Within r2SCAN, harmonic, NbO₅P [P4/n, tetragonal] is found to have a lowest zone-center optical phonon frequency from r2SCAN (imaginary modes shown as negative) of 69 cm^-1, a r2SCAN maximum zone-center phonon frequency without the nonanalytic correction of 1171 cm^-1, an ω_min at cell-doubling q-points (r2SCAN, negative if imaginary) of 67 cm^-1, a largest imaginary phonon frequency (r2SCAN, given as negative, 0 if none) of 0 cm^-1, a maximum phonon wavenumber at the r2SCAN level of 1235 cm^-1 and an average phonon frequency ⟨ω⟩ calculated with r2SCAN of 492 cm^-1. Within r2SCAN, harmonic, Ca₂H₆Ru [Fm-3m, cubic] is found to have a lowest zone-center optical phonon frequency from r2SCAN (imaginary modes shown as negative) of 185 cm^-1, a r2SCAN maximum zone-center phonon frequency without the nonanalytic correction of 1858 cm^-1, an ω_min at cell-doubling q-points (r2SCAN, negative if imaginary) of 109 cm^-1, a largest imaginary phonon frequency (r2SCAN, given as negative, 0 if none) of 0 cm^-1, a maximum phonon wavenumber at the r2SCAN level of 1859 cm^-1 and an average phonon frequency ⟨ω⟩ calculated with r2SCAN of 778 cm^-1. Within r2SCAN, harmonic, AlGa₃Ge₄Li₄ [P-4m2, tetragonal] is found to have a lowest zone-center optical phonon frequency from r2SCAN (imaginary modes shown as negative) of 75 cm^-1, a r2SCAN maximum zone-center phonon frequency without the nonanalytic correction of 383 cm^-1, an ω_min at cell-doubling q-points (r2SCAN, negative if imaginary) of 45 cm^-1, a largest imaginary phonon frequency (r2SCAN, given as negative, 0 if none) of 0 cm^-1, a maximum phonon wavenumber at the r2SCAN level of 386 cm^-1 and an average phonon frequency ⟨ω⟩ calculated with r2SCAN of 222 cm^-1. Within r2SCAN, harmonic, Ca2Al5F19 [C2/m] is found to have a lowest zone-center optical phonon frequency from r2SCAN (imaginary modes shown as negative) of 12 cm^-1, a r2SCAN maximum zone-center phonon frequency without the nonanalytic correction of 775 cm^-1, an ω_min at cell-doubling q-points (r2SCAN, negative if imaginary) of 12 cm^-1, a largest imaginary phonon frequency (r2SCAN, given as negative, 0 if none) of 0 cm^-1, a maximum phonon wavenumber at the r2SCAN level of 787 cm^-1 and an average phonon frequency ⟨ω⟩ calculated with r2SCAN of 355 cm^-1. B₂BaO₆Zr [R-3, rhombohedral] was studied in r2SCAN, harmonic, where its lowest zone-center optical phonon frequency from r2SCAN (imaginary modes shown as negative) equals 75 cm^-1, its r2SCAN maximum zone-center phonon frequency without the nonanalytic correction equals 1254 cm^-1, its ω_min at cell-doubling q-points (r2SCAN, negative if imaginary) equals 23 cm^-1, its largest imaginary phonon frequency (r2SCAN, given as negative, 0 if none) equals 0 cm^-1, its maximum phonon wavenumber at the r2SCAN level equals 1403 cm^-1 and its average phonon frequency ⟨ω⟩ calculated with r2SCAN equals 496 cm^-1.